Calculated properties

## Ru3MoSi2 [P4/mmm]
PET-OMat-S (machine-learned potential) results
ΔE_f: -0.45 eV atom⁻¹

## Rb2I2Br3Cl [R3m]
RPA@r2SCAN results
ΔE_f: -1.22 eV atom⁻¹

## Zr2Mo3HfC2N4 [Amm2]
r²SCAN results
ΔE_f: -0.82 eV atom⁻¹

## ScRbTe2 [P-3m1]
PET-OMAD-S (machine-learned potential) results
ΔE_f: -1.23 eV atom⁻¹

## SnTiTa2S8 [P-1]
HSE06+D3(BJ) results
ΔE_f: -1.10 eV atom⁻¹

## SnTi3 [Pm-3n]
GGA-PBEsol results
ΔE_f: -0.35 eV atom⁻¹

## GaAgZr [Amm2]
WC results
remark: doubtful: it includes the strain energy of another functional's geometry
ΔE_f: -0.39 eV atom⁻¹

## GaZnTiIn [Pmmm]
GGA-PBEsol results
ΔE_f: -0.26 eV atom⁻¹